{"compound": "a-InGaZnO (In:Ga:Zn = 3:1:2)", "system": "O atom (bonded to 1 In, 1 Ga and 1 Zn; 3.78 Å from the defect) at an O vacancy (charge 0; the missing O was bonded to 3 In; nearest metals In at 1.9 Å, In at 1.9 Å, In at 2.3 Å, Zn at 3.5 Å and Zn at 3.5 Å)", "method": "HSE06 on r²SCAN geometries", "remark": "such values missed their lab check; a learned potential made the glass", "¹⁷O QCC (C_Q) [MHz]": 4.15}
{"compound": "a-InGaZnO (In:Ga:Zn = 1:4:1)", "system": "O atom (bonded to 1 In, 1 Ga and 1 Zn; 3.14 Å from the defect) at interstitial H (charge -1; as a hydroxyl; nearest metals Zn at 2.3 Å, Ga at 2.3 Å, In at 2.5 Å, Ga at 2.8 Å and Ga at 3.0 Å)", "method": "HSE06 on r²SCAN geometries", "remark": "such values missed their lab check; a learned potential made the glass; metals trap two of the electrons, and in HSE06 such forms are almost never as stable as charge +1; the sign means little, as η is near 1", "¹⁷O QCC (C_Q) [MHz]": -4.40}
{"compound": "amorphous Ga-Zn oxide (Ga:Zn = 2:1)", "system": "O atom (bonded to 3 Ga; 2.99 Å from the defect) at an O vacancy (charge 0; the missing O was bonded to 2 Ga and 1 Zn; nearest metals Ga at 1.4 Å, Ga at 1.7 Å, Zn at 2.1 Å, Ga at 3.5 Å and Ga at 3.8 Å)", "method": "LAK on r²SCAN geometries", "remark": "such values missed their lab check; a learned potential made the glass", "¹⁷O QCC (C_Q) [MHz]": 4.37}
{"compound": "a-InGaZnO (In:Ga:Zn = 1:3:6)", "system": "O atom (bonded to 2 Ga and 1 Zn; 2.84 Å from the defect) at an O vacancy (charge +2; the missing O was bonded to 1 Ga and 3 Zn; nearest metals Zn at 2.2 Å, Ga at 2.3 Å, Zn at 2.5 Å, Zn at 2.6 Å and Ga at 3.1 Å)", "method": "HSE06 on r²SCAN geometries", "remark": "such values missed their lab check; a learned potential made the glass; includes a lasting rearrangement of the glass", "¹⁷O QCC (C_Q) [MHz]": 4.38}
{"compound": "amorphous ternary oxide containing indium and zinc in a mole ratio of 1 to 3", "system": "O atom (bonded to 1 In and 3 Zn; 3.06 Å from the defect) at an O vacancy with one H 4.1 Å away (charge -1; as H on metal; the missing O was bonded to 1 In and 3 Zn; the metals nearest to the vacant site are In at 1.4 Å, Zn at 1.8 Å, Zn at 2.1 Å, Zn at 2.7 Å and Zn at 3.3 Å)", "method": "LAK on r²SCAN geometries", "remark": "such values missed their lab check; a learned potential made the glass; it may ionize in a larger cell; metals trap two of the electrons, and in HSE06 such forms are almost never as stable as charge +1", "¹⁷O QCC (C_Q) [MHz]": -1.41}
{"compound": "am-Ga2O3", "system": "O atom (bonded to 3 Ga; 2.78 Å from the defect) at an O vacancy (charge +2; the missing O was bonded to 3 Ga; nearest metals Ga at 1.6 Å, Ga at 2.5 Å, Ga at 2.7 Å, Ga at 3.2 Å and Ga at 3.3 Å)", "method": "LAK on r²SCAN geometries", "remark": "such values missed their lab check; a learned potential made the glass", "¹⁷O QCC (C_Q) [MHz]": 5.66}
{"compound": "amorphous In-Ga-Zn oxide (In:Ga:Zn = 2:1:1)", "system": "O atom (bonded to 1 In and 3 Zn; 3.09 Å from the defect) at an O vacancy (charge +2; the missing O was bonded to 2 In, 1 Ga and 1 Zn; nearest metals In at 2.1 Å, Ga at 2.4 Å, In at 2.7 Å, Zn at 2.7 Å and In at 3.5 Å)", "method": "LAK on r²SCAN geometries", "remark": "such values missed their lab check; a learned potential made the glass; the sign means little, as η is near 1", "¹⁷O QCC (C_Q) [MHz]": 3.69}
{"compound": "amorphous In-Ga-Zn oxide (In:Ga:Zn = 2:1:3)", "system": "O atom (bonded to 4 Zn at 1.90 to 2.10 Å), defect-free, quenched sample 4", "method": "r²SCAN", "remark": "such values missed their lab check; a learned potential made the glass", "¹⁷O QCC (C_Q) [MHz]": 4.21, "ηQ": 0.53}
{"compound": "amorphous In-Ga-Zn oxide (In:Ga:Zn = 3:2:1)", "system": "O atom (bonded to 3 In and 1 Ga at 1.91 to 2.23 Å), defect-free, quenched sample 4", "method": "HSE06 on r²SCAN geometries", "remark": "such values missed their lab check; a learned potential made the glass; the sign means little, as η is near 1", "¹⁷O QCC (C_Q) [MHz]": 2.00}
{"compound": "amorphous ternary oxide containing indium and gallium in a mole ratio of 2 to 1", "system": "O atom (bonded to 1 In and 2 Ga; 3.15 Å from the defect) at an O vacancy holding one H (charge -1; as H on metal; the missing O was bonded to 2 In and 2 Ga; nearest metals In at 1.9 Å, Ga at 1.9 Å, Ga at 2.1 Å, In at 2.6 Å and Ga at 3.5 Å)", "method": "r²SCAN", "remark": "such values missed their lab check; a learned potential made the glass; metals trap two of the electrons, and in HSE06 such forms are almost never as stable as charge +1", "¹⁷O QCC (C_Q) [MHz]": 3.63, "ηQ": 0.34}
{"compound": "amorphous ternary oxide containing gallium and zinc in a mole ratio of 1 to 2", "system": "O atom (bonded to 4 Zn; 3.11 Å from the defect) at an O vacancy holding one H (charge +1; as H on metal; the missing O was bonded to 4 Zn; nearest metals Zn at 1.7 Å, Zn at 2.0 Å, Zn at 2.2 Å, Zn at 2.7 Å and Zn at 3.2 Å)", "method": "r²SCAN", "remark": "such values missed their lab check; a learned potential made the glass", "¹⁷O QCC (C_Q) [MHz]": -2.31, "ηQ": 0.79}
{"compound": "a-InGaZnO (In:Ga:Zn = 1:1:2)", "system": "O atom (bonded to 2 In and 2 Zn; 2.90 Å from the defect) at an O vacancy holding one H (charge +1; as H on metal; the missing O was bonded to 2 In and 2 Zn; nearest metals Zn at 1.7 Å, In at 2.2 Å, In at 2.5 Å, Zn at 2.7 Å and Ga at 3.2 Å)", "method": "r²SCAN", "remark": "such values missed their lab check; a learned potential made the glass", "¹⁷O QCC (C_Q) [MHz]": 2.41, "ηQ": 0.72}
{"compound": "a-InGaZnO (In:Ga:Zn = 2:1:2)", "system": "O atom (bonded to 2 In and 1 Ga at 1.85 to 2.25 Å), melt-quench model no. 7, without defects", "method": "HSE06 on r²SCAN geometries", "remark": "such values missed their lab check; a learned potential made the glass", "¹⁷O QCC (C_Q) [MHz]": 4.83}
{"compound": "amorphous ternary oxide containing gallium and zinc in a mole ratio of 1 to 5", "system": "O atom (bonded to 4 Zn at 1.92 to 2.12 Å), melt-quench model no. 3, without defects", "method": "HSE06 on r²SCAN geometries", "remark": "such values missed their lab check; a learned potential made the glass", "¹⁷O QCC (C_Q) [MHz]": 3.80}
{"compound": "amorphous ternary oxide containing indium and zinc in a mole ratio of 5 to 1", "system": "O atom (bonded to 4 In; 3.56 Å from the defect) at an O vacancy holding one H (charge -1; as H on metal; the missing O was bonded to 3 In; nearest metals In at 1.8 Å, In at 2.1 Å, In at 2.4 Å, In at 3.4 Å and In at 3.6 Å)", "method": "HSE06 on r²SCAN geometries", "remark": "such values missed their lab check; a learned potential made the glass; it may ionize in a larger cell; metals trap two of the electrons, and in HSE06 such forms are almost never as stable as charge +1; the sign means little, as η is near 1", "¹⁷O QCC (C_Q) [MHz]": 2.91}
{"compound": "amorphous ternary oxide containing indium and zinc in a mole ratio of 1 to 5", "system": "O atom (bonded to 1 In and 2 Zn at 1.94 to 2.14 Å), melt-quench model no. 5, without defects", "method": "HSE06 on r²SCAN geometries", "remark": "such values missed their lab check; a learned potential made the glass", "¹⁷O QCC (C_Q) [MHz]": 4.05}
{"compound": "a-InGaZnO (In:Ga:Zn = 10:1:1)", "system": "O atom (bonded to 4 In; 2.88 Å from the defect) at an O vacancy holding two H (charge +2; as one H on metal and a hydroxyl; the missing O was bonded to 2 In and 1 Ga; nearest metals Ga at 1.8 Å, In at 2.0 Å, In at 2.3 Å, In at 3.2 Å and In at 3.5 Å)", "method": "HSE06 on r²SCAN geometries", "remark": "such values missed their lab check; a learned potential made the glass; the sign means little, as η is near 1", "¹⁷O QCC (C_Q) [MHz]": 2.38}
{"compound": "low-density a-InGaZnO4 model with ρ = 4.75 g·cm⁻³", "system": "O atom (bonded to 3 In and 1 Zn; to 1 In, 1 Ga and 1 Zn without the defect; 3.32 Å from the defect) at interstitial H (charge -1; as a hydroxyl; nearest metals Zn at 2.6 Å, Zn at 2.7 Å, In at 3.0 Å, Ga at 3.5 Å and In at 3.8 Å)", "method": "LAK on r²SCAN geometries", "remark": "such values missed their lab check; a learned potential made the glass; the structure isn't a minimum in HSE06; metals trap two of the electrons, and in HSE06 such forms are almost never as stable as charge +1; includes a lasting rearrangement of the glass", "¹⁷O QCC (C_Q) [MHz]": 1.63}
{"compound": "amorphous In-Ga oxide (In:Ga = 1:2)", "system": "O atom (bonded to 1 In and 2 Ga; 3.32 Å from the defect) at an O vacancy (charge +2; the missing O was bonded to 3 Ga; nearest metals Ga at 2.1 Å, Ga at 2.4 Å, Ga at 2.5 Å, In at 3.2 Å and Ga at 3.3 Å)", "method": "LAK on r²SCAN geometries", "remark": "such values missed their lab check; a learned potential made the glass", "¹⁷O QCC (C_Q) [MHz]": 3.75}
{"compound": "a-InGaZnO (In:Ga:Zn = 5:1:3)", "system": "O atom (bonded to 2 Ga and 1 Zn; to 2 Ga and 2 Zn without the defect; 3.52 Å from the defect) at interstitial H (charge -1; as a hydroxyl; nearest metals Zn at 2.4 Å, Zn at 2.5 Å, In at 2.7 Å, In at 3.0 Å and Zn at 3.1 Å)", "method": "HSE06 on r²SCAN geometries", "remark": "such values missed their lab check; a learned potential made the glass; it may ionize in a larger cell; metals trap two of the electrons, and in HSE06 such forms are almost never as stable as charge +1", "¹⁷O QCC (C_Q) [MHz]": 5.04}
{"compound": "amorphous ternary oxide containing indium and gallium in a mole ratio of 3 to 1", "system": "O atom (bonded to 3 In; to 4 In without the defect; 3.06 Å from the defect) at interstitial H (charge -1; as a hydroxyl; nearest metals In at 2.6 Å, In at 2.6 Å, In at 2.7 Å, In at 2.7 Å and In at 3.1 Å)", "method": "r²SCAN", "remark": "such values missed their lab check; a learned potential made the glass; metals trap two of the electrons, and in HSE06 such forms are almost never as stable as charge +1; includes a lasting rearrangement of the glass", "¹⁷O QCC (C_Q) [MHz]": 5.20, "ηQ": 0.43}
{"compound": "amorphous In-Ga-Zn oxide (In:Ga:Zn = 2:3:1)", "system": "O atom (bonded to 2 Ga and 1 Zn; 3.56 Å from the defect) at an O vacancy holding one H (charge +1; as H on metal; the missing O was bonded to 2 Ga and 1 Zn; nearest metals Ga at 1.7 Å, Zn at 2.2 Å, Ga at 2.2 Å, Zn at 2.8 Å and Ga at 3.2 Å)", "method": "r²SCAN", "remark": "such values missed their lab check; a learned potential made the glass; includes a lasting rearrangement of the glass", "¹⁷O QCC (C_Q) [MHz]": 5.34, "ηQ": 0.60}
{"compound": "a-InGaZnO (In:Ga:Zn = 3:1:1)", "system": "O atom (bonded to 2 In and 2 Ga; to 1 In and 3 Ga without the defect; 2.64 Å from the defect) at an O vacancy holding two H (charge 0; as two H on metals; the missing O was bonded to 1 In and 2 Ga; nearest metals Ga at 2.0 Å, Ga at 2.2 Å, In at 2.7 Å, In at 3.4 Å and In at 3.6 Å)", "method": "LAK on r²SCAN geometries", "remark": "such values missed their lab check; a learned potential made the glass", "¹⁷O QCC (C_Q) [MHz]": 2.59}
{"compound": "amorphous In-Ga-Zn oxide (In:Ga:Zn = 1:3:2)", "system": "O atom (bonded to 2 Ga and 1 Zn; 2.87 Å from the defect) at an O vacancy (charge 0; the missing O was bonded to 2 Ga and 1 Zn; nearest metals Ga at 1.7 Å, Ga at 1.7 Å, Zn at 2.8 Å, Ga at 3.2 Å and Ga at 3.3 Å)", "method": "LAK on r²SCAN geometries", "remark": "such values missed their lab check; a learned potential made the glass", "¹⁷O QCC (C_Q) [MHz]": 4.82}
{"compound": "amorphous ternary oxide containing indium and gallium in a mole ratio of 1 to 1", "system": "O atom (bonded to 2 In and 1 Ga; 2.91 Å from the defect) at interstitial H (charge +1; as a hydroxyl; nearest metals In at 2.6 Å, In at 2.6 Å, In at 3.0 Å, In at 3.4 Å and In at 3.4 Å)", "method": "LAK on r²SCAN geometries", "remark": "such values missed their lab check; a learned potential made the glass", "¹⁷O QCC (C_Q) [MHz]": 3.88}
{"compound": "amorphous In-Zn oxide (In:Zn = 2:1)", "system": "O atom (bonded to 3 In and 1 Zn; 3.14 Å from the defect) at interstitial H (charge +1; as a hydroxyl; nearest metals In at 2.6 Å, In at 2.7 Å, In at 3.0 Å, In at 3.1 Å and In at 3.1 Å)", "method": "HSE06 on r²SCAN geometries", "remark": "such values missed their lab check; a learned potential made the glass; includes a lasting rearrangement of the glass; the sign means little, as η is near 1", "¹⁷O QCC (C_Q) [MHz]": -2.19}
{"compound": "amorphous ternary oxide containing indium and zinc in a mole ratio of 1 to 2", "system": "O atom (bonded to 2 In and 2 Zn; 3.05 Å from the defect) at interstitial H (charge +1; as a hydroxyl; nearest metals Zn at 2.3 Å, Zn at 2.4 Å, Zn at 2.6 Å, Zn at 2.6 Å and Zn at 2.6 Å)", "method": "LAK on r²SCAN geometries", "remark": "such values missed their lab check; a learned potential made the glass", "¹⁷O QCC (C_Q) [MHz]": 5.11}
{"compound": "amorphous ternary oxide containing indium and gallium in a mole ratio of 1 to 5", "system": "O atom (bonded to 1 In and 2 Ga; 3.96 Å from the defect) at an O vacancy holding one H (charge -1; as H on metal; the missing O was bonded to 1 In and 2 Ga; nearest metals Ga at 1.7 Å, In at 1.9 Å, Ga at 2.1 Å, Ga at 3.1 Å and Ga at 3.6 Å)", "method": "LAK on r²SCAN geometries", "remark": "such values missed their lab check; a learned potential made the glass; metals trap two of the electrons, and in HSE06 such forms are almost never as stable as charge +1", "¹⁷O QCC (C_Q) [MHz]": 4.12}
{"compound": "a-InGaZnO (In:Ga:Zn = 5:1:6)", "system": "O atom (bonded to 2 In and 1 Ga; 3.94 Å from the defect) at an O vacancy with one H 3.7 Å away (charge -1; as H on metal; the missing O was bonded to 2 In and 2 Zn; the metals nearest to the vacant site are Zn at 1.8 Å, In at 2.0 Å, Zn at 2.3 Å, In at 2.7 Å and In at 3.4 Å)", "method": "LAK on r²SCAN geometries", "remark": "such values missed their lab check; a learned potential made the glass; it may ionize in a larger cell; metals trap two of the electrons, and in HSE06 such forms are almost never as stable as charge +1", "¹⁷O QCC (C_Q) [MHz]": 3.05}
{"compound": "amorphous ternary oxide containing gallium and zinc in a mole ratio of 5 to 1", "system": "O atom (bonded to 3 Ga at 1.80 to 1.93 Å), melt-quench model no. 3, without defects", "method": "r²SCAN", "remark": "such values missed their lab check; a learned potential made the glass", "¹⁷O QCC (C_Q) [MHz]": 5.39, "ηQ": 0.45}